First-principles data

Crystal; Case; Theory; Remark; Result
a-InGaZnO (In:Ga:Zn = 2:1:1); "H atom (of a hydroxyl; nearest O at 1.016 and 1.55 Å; its O has Ga at 1.98 Å (which has 4 O), Zn at 2.26 Å (5 O), In at 2.28 Å (6 O)) at interstitial H (charge +1; as a hydroxyl; nearest metals Ga at 2.3 Å, Zn at 2.5 Å, In at 2.7 Å, Ga at 2.7 Å and Zn at 2.8 Å)"; LAK on r²SCAN geometries; "such values missed their lab check, which had only other elements; a learned potential made the glass"; "²H C_Q 0.153 MHz; η (EFG) 0.11"
an adlayer of atomic H on N/Ti-terminated TiN(100); 1.07 nm² cell; RPBE//rev-vdW-DF2; not checked against measurements; "E_f per adsorbate at 0.9 nm⁻² (average, referenced to H2(g)) 0.31 eV; E_f per adsorbate at 3.7 nm⁻² (average, referenced to H2(g)) 0.44 eV; E_f per adsorbate at 5.6 nm⁻² (average, referenced to H2(g)) 0.47 eV; E_f per adsorbate at 9.3 nm⁻² (average, referenced to H2(g)) 0.50 eV; E_f per adsorbate at 11.2 nm⁻² (average, referenced to H2(g)) 0.53 eV"
clean monoclinic ZrO2(-111) slab; "surface O atom (bonded to 3 Zr; 0.9 Å below the surface's top heavy atom; one of 6 alike)"; r²SCAN ΔSCF on r²SCAN+rVV10 geometries; its lab check passed, but had no case like this; "O 1s binding energy (referenced to the vacuum level, calibrated to one measured line) 534.73 eV; O 1s binding energy shift relative to the substrate peak -0.42 eV; initial-state contribution to the substrate-referenced oxygen 1s binding-energy shift -0.57 eV; final-state (screening) contribution to the O 1s binding energy shift from the substrate line 0.15 eV"
aqueous [CuF2(H2O)4]; octahedral, doublet; B3LYP-D4/C-PCM with 12 explicit outer waters; a structure keeps a stray imaginary mode; "average bond distance r(Cu–F) 1.958 Å; mean Cu–O(H2O) bond length 2.252 Å; hydrogen-bond number NHB (donor: solute, acceptor: outer waters) 8; number of H-bonds accepted from outer-shell waters 8"
amorphous SiO2 with 4.1 Si-CH3 per nm²; etch step (*O)3Si(CH3) + HCl(g) → (*O)3SiCl + CH4(g) (HCl replacing CH3), at the Si that starts bonded to O at 1.61, O at 1.64, O at 1.66 and C at 1.84 Å, whose 1.84 Å bond breaks, 1.45 nm² cell; HSE06-D3(BJ)//r²SCAN+rVV10; "r2SCAN+rVV10 missed its lab check on barriers; may include the release of crowding strain; one patch of a glass that a learned potential made; one site of one small amorphous model"; "forward barrier from the adsorbed state 2.27 eV; TS energy relative to isolated reactants 1.87 eV; energy barrier for the back reaction from the adsorbed product complex 3.10 eV"
neutral La atom interacting with a neutral Hf atom in vacuum; lowest-lying state found, classical elastic scattering, repulsive part of the interaction, Hf initially at rest, vs. La lab kinetic energy; scalar-relativistic r²SCAN; not checked against measurements; "nuclear stopping cross section per target atom at a projectile energy of 178 eV 490 eV Å²; nuclear stopping cross section per target atom at a projectile energy of 533 eV 962 eV Å²; nuclear stopping cross section per target atom at a projectile energy of 1778 eV 1860 eV Å²; nuclear stopping cross section per target atom at a projectile energy of 5335 eV 3150 eV Å²"
single Pt adatom on suspended single-layer 1H-MoS2 containing one S vacancy in its upper face, at 2% biaxial tension; adsorption from the upper side, relaxed; r²SCAN+rVV10; this method missed its lab check; height relative to the layer mid-plane (negative below) 1.74 Å
the aqueous cleavage of the Ge-O bond of Ge(OH)3-OSi(OH)3 (a cluster model of SiGe's oxide) by acid hydrolysis with H3O⁺; 3 further explicit waters, etchant at 1 mol/L, associative path; r²SCAN-D4/SMD//B3LYP-D4; "this method missed its lab check; probably too high, as the hydronium must stay beside the bond"; "ΔGRC relative to isolated reactants (T = 25 °C) 14.7 kJ/mol; Gibbs free energy of the first intermediate (adduct) relative to the separated reactants at 25 °C 34.6 kJ/mol; Gibbs energy ΔG of the 2nd intermediate (addition complex) relative to the infinitely separated reactants at 25 °C 56.8 kJ/mol; G_rel of the product complex (25 °C, reference: infinitely separated reactants) 30.2 kJ/mol"
low-density amorphous InGaZnO4 (5.53 g/cm³); "O atom (bonded to 1 In, 1 Ga and 1 Zn; 2.99 Å from the defect) at interstitial H (charge -1; as a hydroxyl; nearest metals Ga at 2.3 Å, Zn at 2.4 Å, Zn at 2.7 Å, Ga at 2.8 Å and In at 2.9 Å)"; DFT (r2SCAN); "not checked against measurements; a learned potential made the glass; metals trap two of the electrons, and in HSE06 such forms are almost never as stable as charge +1; without the cell's charged background, about 0.2 eV higher per unit of positive charge; with the core hole its sign may differ"; "initial-state ΔBE(O 1s) vs. the O mean in the defect-free film 0.28 eV; initial-state O 1s core-level binding energy shift relative to the same atom in the defect-free structure -0.12 eV"
glassy Ga2O3; "Ga atom (with a share of the trapped electrons; neighbours O at 1.98, 1.99 and 2.20 Å; nearest metal Ga at 2.96 Å; 1.98 Å from the defect) at interstitial H (charge -1; as a hydroxyl; nearest metals Ga at 2.0 Å, Ga at 2.5 Å, Ga at 2.5 Å, Ga at 3.1 Å and Ga at 3.7 Å)"; LAK on r²SCAN geometries; "such values missed their lab check; a learned potential made the glass; metals trap two of the electrons, and in HSE06 such forms are almost never as stable as charge +1"; "⁷¹Ga quadrupolar coupling constant C_Q 33.4 MHz; η (EFG) 0.83"
w-ZnO; (0001) film, equibiaxial in-plane strain +2%, uniformly polarized single domain; DFT (r2SCAN); not checked against measurements; "elastic stiffness C11 204 GPa; elastic stiffness C12 118 GPa; elastic stiffness C13 105 GPa; elastic stiffness C33 181 GPa; elastic stiffness C44 43 GPa"
dissociative ionization of gas-phase CH3CHFCH3 by electron impact to give CH3CFCH3⁺ + H + 2e⁻; parent molecule: 2-fluoropropane; PBE0-D3(BJ)//ωB97X-D3(BJ); -; minimum energy thermochemically required for the reaction at 0 K 11.03 eV
reaction Ru(cod)(CO)3* + O* → Ru(CO)3* + cyclo[CH(O)CH2CH2CHCHCH2CH2CH]* on Ru(0001); cod: 1,5-cyclooctadiene; harmonic transition-state theory on RPBE//rev-vdW-DF2; "a ligand is bound by another atom than usual; the barrier may be too low, as DFT didn't follow the whole path; a much lower path may exist; only an estimate, as no saddle converged"; "log10 of the forward rate constant in site⁻¹ s⁻¹ at 200 °C and unit coverages -23.5; log10 of the forward rate constant in site⁻¹ s⁻¹ at 300 °C and unit coverages -16.9; log10 of the forward rate constant in site⁻¹ s⁻¹ at 400 °C and unit coverages -12.3"
dissociation of adsorbed Ta(NH3)Br2 to adsorbed TaBr2 and NH3 on N-terminated ε-TaN(10-11); -; rev-vdW-DF2; -; "tantalum-nitrogen distance in the activated complex (bond being broken) 2.73 Å; ν‡ (magnitude of the imaginary frequency, fixed slab) 165 cm^-1; net charge on the adsorbate at the saddle point (Bader partitioning) 0.49 e; zero-point energy correction to the forward activation energy -0.02 eV"
one phosphorus atom incorporated in MnP-type RhSi at the rhodium lattice site 0.8 Å below the (011) surface terminated by silicon; lattice constants ordered b < a < c, phosphorus displaced from the site upon relaxation; BEEF-vdW on rescaled rev-vdW-DF2 geometries; "the same calculation in rev-vdW-DF2 missed its lab check on pure metals; metastable, as the impurity lies lower away from the site"; E_form(P_Rh) with respect to PH3(g) − 3/2 H2(g) and solid Rh 1.69 eV
pristine tantalum (110) substrate; C atom (bonded to 3 H and O) of intact adsorbed MeOH, adsorbed at an areal density of 0.81/nm²; PBEsol ΔSCF on r²SCAN+rVV10 geometries; at best metastable, as a reacted form is lower; C 1s core-electron binding energy (CEBE) from EF on a scale anchored to one measured line 286.36 eV
Si(100)-(2×1), with one H on each dimer atom; "reaction Hf(NEtMe)4 → Hf(NEtMe)3* + NEtMe* (opening one of the surface's Si-Si bonds; Hf(NEtMe)4 = tetrakis(ethylmethylamido)hafnium), 1.18 nm² cell, gas at 10 Pa"; transition-state theory on HSE06-D3(BJ)//r²SCAN+rVV10; "r2SCAN+rVV10 missed its lab check on sticking probabilities; crowded by its periodic images; with estimated vibrations"; log10[k(250 °C)/s⁻¹] for the adsorbed precursor state reacting 0.1
gaseous Zr(GeH3)Cl3; name: trichloro(germyl)zirconium; ωB97X-D3(BJ); -; "zero point energy (ZPE) 0.726 eV; harmonic frequency of the softest vibrational mode 59 cm^-1; largest harmonic wavenumber 2156 cm^-1"
a-InGaZnO (In:Ga:Zn = 2:2:1); "In atom (bonded to 6 O and 1 H; to 6 O without the defect; 2.08 Å from the defect) at interstitial H (charge -1; as H on metal; nearest metals Zn at 1.9 Å, In at 1.9 Å, In at 2.1 Å, In at 3.2 Å and In at 3.3 Å)"; LAK on r²SCAN geometries; "such values missed their lab check, which had only other elements; a learned potential made the glass; usually not the lowest form at this charge; the sign means little, as η is near 1"; C_Q(¹¹⁵In) -126 MHz
MoOI(ads) → MoO(ads) + I(ads) on the Mo(110) surface; -; r²SCAN+rVV10//rev-vdW-DF2; this method puts whole depositions too far uphill; ΔE_rxn (species adsorbed separately) 0.25 eV
interstitial hydrogen in amorphous indium tin oxide (In:Sn = 9:1); 153-atom cell, configuration 5; DD-PBE0; "a learned potential made the glass; not checked against measurements"; "conduction band minimum minus the (+1/-1) transition level from the lowest formation energy over sites in each charge state (only the hydride included for -1) -1.27 eV; CTL (+1/-1) depth from the CBM, most stable site at each charge -0.96 eV"
gaseous GeCl3(acac); name: (acetylacetonato)trichlorogermane; ωB97X-D3(BJ); -; "Hirshfeld charge on Ge 0.47 e; minimum Hirshfeld charge on a single Cl atom -0.21 e; most positive chlorine Hirshfeld atomic charge -0.15 e; sum of Hirshfeld atomic charges over the acetylacetonate ligand 0.05 e"
an isolated pair of neutral Rb and Ta atoms; lowest electronic state found, relative to the separate atoms; scalar-relativistic Hartree-Fock; not checked against measurements; "interaction potential at an internuclear distance of 0.8 Å 567.9 eV; interaction potential at an internuclear distance of 0.9 Å 357.0 eV; interaction potential at an internuclear distance of 1 Å 230.9 eV"
the gas-phase reaction SiHMe(OEt)2 → SiHMe(OEt) + OEt; -; a collision-limit estimate on CCSD(T)//PBE0-D3(BJ); not checked against measurements; "upper limit of log10 k∞ (k∞ in s⁻¹) at 200 °C -35.3; upper limit of log10 k∞ (k∞ in s⁻¹) at 300 °C -25.5; upper limit of log10 k∞ (k∞ in s⁻¹) at 400 °C -18.7"